DFT results

- bare Ru(0001), (cyclopentadienyl)tris(dimethylamido)hafnium adsorbed on a full inhibitor layer of pivalic acid (bound by tBuCOOH → C5H9O2* + ½ H2; 3.8 per nm²), 1.57 nm² cell, gas at 10 Pa: transition-state theory on optB88-vdW//r²SCAN+rVV10 (remark: not checked against measurements; with estimated vibrations) log10 of the equilibrium fractional coverage by the intact molecule, ignoring reactions (250 °C) -8.1
- bare Mo(110), MoCl5 adsorbed on a full inhibitor layer of 1,3-dimethylimidazol-2-ylidene (bound by IMe → C5H7N2* + ½ H2; 2.6 per nm²), less one molecule per cell,, 1.54 nm² cell, gas at 10 Pa: transition-state theory on optB88-vdW//r²SCAN+rVV10 (remark: not checked against measurements; with estimated vibrations) log10 of the equilibrium fractional coverage by the intact molecule, ignoring reactions (400 °C) 0.0